HSE06 on r2SCAN geometries predicts that a Zn atom (bonded to 4 O; to 5 O without the defect; 3.78 Å from the defect) at an O vacancy (charge +2; the missing O was bonded to 2 In and 1 Ga; nearest metals In at 2.4 Å, In at 2.5 Å, Ga at 2.9 Å, Ga at 3.0 Å and Zn at 3.1 Å) in amorphous InGaZnO4 with a low mass density of 5.53 g cm⁻³ (remark: such values missed their lab check; a learned potential made the glass) has a ⁶⁷Zn C_Q of -23.1 MHz.